Calculated properties

According to GW (G₀W₀@HSE06), monoclinic InGaAlN₃ [Cc] has a theoretical largest energy gap near the Fermi level of 3.223 eV and a theoretical energy of the lowest unoccupied state relative to the highest occupied state of 3.223 eV.

According to HSE06, a neutral Se vacancy (next to 1 Cd, 2 Pb and 3 Sn) in PbCdSn2Se4 [P-1] (32-atom cell) has a theoretical largest energy gap near the Fermi level of 0.848 eV and a theoretical energy of the lowest unoccupied state relative to the highest occupied state of 0.848 eV.

At the HSE06 level, a neutral O vacancy (site 2 of 4) in La2TaNbO8 [C2] (24-atom cell) shows a theoretical largest energy gap near the Fermi level of 3.152 eV and a theoretical energy of the lowest unoccupied state relative to the highest occupied state of 1.942 eV.

At the CAM-B3LYP level, PdSnSe4 [C2/m] shows a theoretical largest energy gap near the Fermi level of 2.427 eV and a theoretical energy of the lowest unoccupied state relative to the highest occupied state of 2.427 eV.

At the HSE06 level, triclinic AgGaBr₂I₂ [P1] shows a theoretical largest energy gap near the Fermi level of 3.754 eV and a theoretical energy of the lowest unoccupied state relative to the highest occupied state of 3.754 eV.

According to DD-r2SCANH, orthorhombic In₄Al₄As₃Sb₅ [Fmm2] has a theoretical largest energy gap near the Fermi level of 1.038 eV and a theoretical energy of the lowest unoccupied state relative to the highest occupied state of 1.038 eV.

According to HSE06, a Pb atom occupying an Al lattice site (site 3 of 3) in tetragonal Ag₃InAl₂Se₆ [I-4] (1 of 4 replaced) has a theoretical largest energy gap near the Fermi level of 1.189 eV and a theoretical energy of the lowest unoccupied state relative to the highest occupied state of 0.000 eV.

At the GW (G₀W₀@r2SCAN) level, a Bi atom occupying a Mg lattice site (site 2 of 3) in monoclinic Mg₃Cd₃SSe₅ [Cm] (1 of 9 replaced) shows a theoretical largest energy gap near the Fermi level of 1.382 eV and a theoretical energy of the lowest unoccupied state relative to the highest occupied state of 0.908 eV.

According to HSE12s, scheelite-type zirconium(IV) silicate has a theoretical largest energy gap near the Fermi level of 6.438 eV and a theoretical energy of the lowest unoccupied state relative to the highest occupied state of 6.438 eV. In the lab, ZrSiO4 (phase not stated) shows a band gap of 6.5 eV.

At the AM05 level, a Na atom occupying a Ba lattice site in tetragonal Ba₂GeO₄ (dibarium germanate) [I4/mmm] (1 of 10 replaced) shows a theoretical largest energy gap near the Fermi level of 2.661 eV and a theoretical energy of the lowest unoccupied state relative to the highest occupied state of 0.000 eV.

According to r2SCAN, a H atom occupying an O lattice site (site 1 of 3) in theta-aluminum(III) oxide [C2/m] (4.17% H doping) has a theoretical largest energy gap near the Fermi level of 4.277 eV and a theoretical energy of the lowest unoccupied state relative to the highest occupied state of 1.245 eV. Experiment gives undoped Al2O3 (θ, C2/m) a band gap of 7.4 eV.

At the RS-DDH level, Na substituting for Li (site 2 of 2) in Cs2Li3GaO4 [Ibam] (1 in 12) shows a theoretical largest energy gap near the Fermi level of 6.587 eV and a theoretical energy of the lowest unoccupied state relative to the highest occupied state of 6.587 eV.

According to LDA, neutral P on the Al site in monoclinic Ga₃Al₂P₃Sb₂ [Cm] (periodic cell with 30 atoms) has a theoretical largest energy gap near the Fermi level of 0.246 eV and a theoretical energy of the lowest unoccupied state relative to the highest occupied state of 0.246 eV.

According to HSE06, a neutral vacant O site (4-fold site) in orthorhombic CdVO₃ [Pnma] (periodic cell with 40 atoms) has a theoretical largest energy gap near the Fermi level of 2.570 eV, a theoretical energy of the lowest unoccupied state relative to the highest occupied state of 2.570 eV, a total magnetic moment per cell of 8 μB and a highest spin moment of any atom of 0.790 μB.

At the PBE0 level, a neutral vacant Mn site in hexagonal BaMnCO₃F₂ [P6₃/m] (periodic cell with 48 atoms) (remark: doubtful) shows a theoretical largest energy gap near the Fermi level of 1.219 eV.

At the DD-r2SCANH level, neutral Al on the In site (site 1 of 3) in rhombohedral In₅AlAs₆ [R3] (periodic cell with 24 atoms) shows a theoretical largest energy gap near the Fermi level of 0.962 eV and a theoretical energy of the lowest unoccupied state relative to the highest occupied state of 0.962 eV.